Simulation summary

Ga1 In1 O4 Zn1 in P2/m, Li–N defect pair (LiZn–NO), ordered-cation cell, O site, neighbours 2 Ga + 2 Zn, d_avg = 2.03 Å, M = 2 μB (q = +2), M = 1 μB (q = +1), metastable at q = +2 by DD-r2SCAN + one-dimensional multiphonon theory with HSE06 coupling (remark: one charge is never the lowest (negative U); such values missed their lab check badly, and real capture can be far faster) → direct multiphonon capture cross-section at 300 K (hole capture at charge +1) 3.5e-18 cm²
Al(C2H5)3 adsorbed on Al/Ni-terminated NiAl(110) precovered with 2.4 acac per nm², 1.64 nm² cell, acac: acetylacetonate by r2SCAN+rVV10//rev-vdW-DF2 (remark: the same calculation in rev-vdW-DF2 missed its lab check on clean surfaces; the clean surface's cell may differ in width; it binds differently on the clean surface) → change in adsorption energy from the clean surface (positive if weaker) 0.26 eV
N out-diffusion at the Nb(110) surface, 1.6 N atoms/nm², from the lowest-energy site at a depth of 2.15–4.3 Å to the lowest-energy site within 2.15 Å below the surface by r2SCAN+rVV10 on rescaled rev-vdW-DF2 geometries (remark: the same calculation in rev-vdW-DF2 missed its lab check) → overall barrier (without zero-point energy) 1.98 eV
anosovite-type Ta3N5, Bi dopant on a Ta site (BiTa), 4c Wyckoff site, 6 N neighbors, mean distance 2.08 Å by r2SCAN with HSE06 band edges (remark: such peaks were too low in GaN) → emission peak if radiative (hole capture at charge -2) 0.90 eV
non-crystalline In-Zn oxide of metal composition In:Zn = 1:3, O atom (bonded to 1 In and 3 Zn; 2.92 Å from the defect) at an O vacancy holding one H (charge +1; as H on metal; the missing O was bonded to 4 Zn; nearest metals Zn at 1.9 Å, Zn at 2.0 Å, Zn at 2.1 Å, Zn at 2.7 Å and Zn at 3.4 Å) by LAK on r2SCAN geometries (remark: such values missed their lab check; a learned potential made the glass) → quadrupole coupling C_Q of ¹⁷O -1.93 MHz
Al2 Cu1 in I4/mcm, randomly distributed substitutional Mo on Al sites, concentration 9% on the aluminum sublattice, 6.2 per 100 sites overall by DFT (PBEsol) → typical distance from Mo to the nearest Mo 3.91 Å, typical distance from Mo to the nearest Cu 2.67 Å, typical distance from Mo to the nearest Al 2.58 Å, typical distance from Cu to the nearest Cu 2.37 Å, typical distance from Cu to the nearest Al 2.49 Å, typical distance from Al to the nearest Al 2.71 Å
NH3 adsorbate on Ru(0001) with a preadsorbed Me-amd density of 3.1 nm⁻², 1.59 nm² cell, Me-amd: N,N'-dimethylacetamidinate by optB88-vdW//rev-vdW-DF2 (remark: the same calculation in rev-vdW-DF2 missed its lab check on clean surfaces; the clean surface's cell may differ in width) → change in adsorption energy from the clean surface (positive if weaker) 0.65 eV
pristine (010) facet of β-phase Ga2O3, etch step HBr(g) → Br (on 2 Ga) + H (on 1 O) (HBr splitting its H-Br bond, starting over Ga and O), A_cell = 1.37 nm² by RPBE//r2SCAN+rVV10 (remark: not checked against measurements; the surface is metastable, as it has a lower form) → reaction energy (from the separated reactants to the product) -1.97 eV, energy of the same dissociation (from the separated reactants to its lowest product found, which may be bonded otherwise than in the equation) -2.05 eV
gaseous MnCp(PH3), name: (cyclopentadienyl)(phosphine)manganese by ωB97M-V//ωB97X-D3(BJ) (remark: not checked against measurements) → adiabatic electron affinity (the anion is in loosely held pieces) 0.77 eV
Al3 In1 P4 in P-43m, Na dopant on an In site (NaIn), ordered phase of the alloy by HSE06 hybrid DFT → distance from the Na atom to its nearest neighbour, P (charge -2) 2.59 Å, displacement of the Na atom from the lattice site (charge -2) 0.01 Å
hexagonal La2O3 in P-3m1, Cr dopant on a La site (CrLa), N↑ − N↓ equivalent to 2 μB at q = +1 and 3 μB at q = 0 by HSE06 + one-dimensional multiphonon theory (remark: from an extrapolated curve; other routes probably dominate; such values missed their lab check badly, and real capture can be far faster) → direct multiphonon capture cross-section at 300 K (electron capture at charge +1) 2.7e-15 cm², direct multiphonon capture cross-section at 150 K (electron capture at charge +1) 2.7e-15 cm², direct multiphonon capture cross-section at 450 K (electron capture at charge +1) 3e-15 cm², direct multiphonon capture coefficient at 300 K (electron capture at charge +1) 3.1e-08 cm³/s, activation energy of the capture cross-section near 300 K (electron capture at charge +1) 0.01 eV
non-crystalline In-Zn oxide of metal composition In:Zn = 1:2, O atom (bonded to 1 In and 3 Zn at 1.94 to 2.19 Å), undefected host, quenched structure no. 6 by LAK on r2SCAN geometries (remark: such values missed their lab check; a learned potential made the glass) → quadrupole coupling C_Q of ¹⁷O 2.51 MHz
pristine Co(0001), C atom (bonded to H, 2 C and Mg; one of 3 alike) of intact adsorbed MgCp2, surface concentration Γ = 1.19 nm⁻² by PBEsol ΔSCF on r2SCAN+rVV10 geometries (remark: not checked against measurements; partly dissociated, with a bond stretched by over 18%; at best metastable, as a reacted form is lower) → core-level C 1s binding-energy shift (relative to C bonded to H, 2 C and Mg in gaseous MgCp2, after adding the adsorbate-free surface's work function) -0.60 eV
Fe(110) with an adatom, reaction Fe* + 2 HCl(g) + 2 pyridine(g) → FeCl2(py)2(g) + H2(g) (py = pyridine) at the added Fe atom (originally bonded to 4 Fe), 1.44 nm² cell by RPBE//r2SCAN+rVV10 (remark: not checked against measurements) → overall reaction energy per atom removed -1.88 eV
(100)-oriented germanium (2×1 surface, 1 OH + 1 H on each dimer, all OH on one side of the dimer row), etch step (*Ge)2(*GeH)Ge(OH) + HF(g) + HF(g) → (*Ge)2GeF(OH) + *GeH2 + HF(g) (HF breaking the Ge-Ge dimer bond, with a second HF as the proton's relay), at the Ge that loses its 2.51 Å bond, starting from O at 1.80 Å and Ge at 2.44, 2.45, 2.51 Å, 1.28 nm² surface cell by transition-state theory on HSE06-D3(BJ)//r2SCAN+rVV10 with a ωB97M-V cluster correction (remark: r2SCAN+rVV10 missed its lab check on barriers; the relay never takes the proton) → log10 of the rate constant of crossing the barrier in s⁻¹ (from the adsorbed state, 25 °C) -16.5, log10 of the rate constant of crossing the barrier in s⁻¹ (from the adsorbed state, 250 °C) -3.4, log10 of the rate constant of crossing the barrier in s⁻¹ (from the adsorbed state, 600 °C) 3.6
bare RuAl(110) surface, ordered monolayer of the alcohol C10H5F17O (R-OH → RO* + ½ H2, R = 1H,1H,2H,2H-perfluorodecyl), packing density 2.66 molecules/nm², 1 per supercell by rev-vdW-DF2 (remark: not checked against measurements; r2SCAN+rVV10's magnetism here may be an artefact) → reaction energy per molecule (from the uncoated surface and the gas, negative if favourable) -1.67 eV, reaction energy per area (from the uncoated surface and the gas, negative if favourable) -4.5 eV/nm², work function of the uncoated surface 4.94 eV
non-crystalline Ga-Zn oxide of metal composition Ga:Zn = 1:5, O atom (bonded to 1 Ga and 2 Zn; to 1 Ga and 3 Zn without the defect; 3.53 Å from the defect) at an O vacancy (charge 0; the missing O was bonded to 4 Zn; nearest metals Zn at 1.5 Å, Zn at 1.7 Å, Zn at 2.4 Å, Zn at 2.9 Å and Zn at 3.0 Å) by HSE06 on r2SCAN geometries (remark: such values missed their lab check; a learned potential made the glass; includes a lasting rearrangement of the glass) → quadrupole coupling C_Q of ¹⁷O 4.83 MHz
OH-terminated α-cristobalite SiO2(101) with 4.9 single Si-OH groups per nm², band of the Si-O stretch of OH bonded to Si (mixed with the bend of OH bonded to Si; motion of the slab's own bonds; the lower in wavenumber of 2 such; 2 modes per cell) at the reacting site after the step Ru(chd)(CO)3 → Ru(chd)(CO)2* + CO (chd = 1,3-cyclohexadiene), 1.6 nm² per periodic cell by r2SCAN+rVV10 (remark: such values missed their lab check in r2SCAN+rVV10; the product may have lower forms) → harmonic wavenumber of the band's lowest mode 915 cm-1, harmonic wavenumber of the band's highest mode 924 cm-1
reaction SiH3Cl* → SiH3* + Cl* on Si-terminated MnP-type RhSi(011) (axes b < a < c) precovered with 8.8 Cl per nm², slab cell with a surface area of 1.58 nm² by r2SCAN+rVV10//rev-vdW-DF2 (remark: the same calculation in rev-vdW-DF2 missed its lab check on clean surfaces' barriers; it binds differently on the clean surface; the clean surface's value is doubtful) → energy of the transition state less that on the clean surface, both relative to the gas 2.03 eV
a-InGaZnO (In:Ga:Zn = 1:3:2), O atom (bonded to 2 Ga and 1 Zn; 2.88 Å from the defect) at an O vacancy holding one H (charge -1; as H on metal; the missing O was bonded to 2 Ga and 1 Zn; nearest metals Ga at 1.6 Å, Zn at 1.7 Å, Ga at 1.9 Å, Ga at 2.9 Å and Zn at 3.4 Å) by r2SCAN meta-GGA (remark: not checked against measurements; a learned potential made the glass; it may ionize in a larger cell; metals trap two of the electrons, and in HSE06 such forms are almost never as stable as charge +1; without the cell's charged background, about 0.2 eV higher per unit of positive charge; with the core hole its sign may differ) → initial-state O 1s binding-energy shift (relative to its element's mean in the defect-free film) 0.07 eV, initial-state O 1s binding-energy shift (relative to the same atom without the defect) 0.12 eV
B_Ta substitutional defect in amorphous TaC, mean of the per-site values by r2SCAN meta-GGA (remark: not checked against measurements; a learned potential made the glass; some hops differ from the host atom's; sites were chosen for an easy hop of the host's atom) → binding energy to a neighbouring Ta vacancy (positive if they attract) 0.02 eV, activation energy of the vacancy hop relative to Ta's own (barrier difference less binding) -0.61 eV
bare Al(111), Cl atom (in Cl5Si2; bonded to Si; one of 4 alike) of reacted Si2Cl6 (split into Cl5Si2 (on Al) and Cl (on Al)), coverage 0.91 per nm² by PBEsol ΔSCF on r2SCAN+rVV10 geometries (remark: its lab check passed, but had no case like this; other products may be lower; a charge-transfer final state, so the main line may lie higher) → core-level Cl 2p3/2 binding energy (from the Fermi level, calibrated to one measured line) 199.87 eV
one strontium atom on free-standing monolayer 1H-TaS2 with oxygen in place of one sulfur of the upper face by rev-vdW-DF2 (remark: the same calculation in r2SCAN+rVV10 missed its lab check) → binding energy (at its deepest site, against the free atom, positive if bound) 5.31 eV, energy relative to the free atom (at the transition state for passing through) -1.10 eV, energy relative to bulk Sr (at its deepest site) -3.73 eV, energy relative to bulk Sr (at the transition state for passing through) 0.48 eV, energy relative to an adatom on the pristine sheet (at its deepest site) -0.57 eV, energy relative to an adatom on the pristine sheet (at the transition state for passing through) 3.64 eV
OSG (SiCOH) with a Si-CH2-Si to Si-O-Si ratio of 1:3 (Si32C16O48H32 cell), reaction Si-C + H2S → Si-SH + H-C of one molecule with one Si-C bond, minimum from a search over such bonds by r2SCAN on r2SCAN+rVV10 geometries (remark: barely checked against measurements; the glass is a bond-switching model; probably about 0.2 eV too low, to judge by coupled cluster on molecules) → transition-state energy (relative to the free gas and the empty glass) 2.06 eV